First-principles data

With DFT-r2SCAN, we obtain for trigonal ZnCd2Se3 (P3m1) ([0001] axis strained by -3%, remaining dimensions unchanged) an E_strained − E_unstrained of 7.375 meV per atom and a σ (uniaxial, tension positive) of -2.977 GPa. Calculations on MgTa2Ti (P4/mmm) with HISS+SOC (remark: without LO-TO splitting) yield a maximum zone-center phonon frequency (no LO-TO splitting) of 272 cm-1.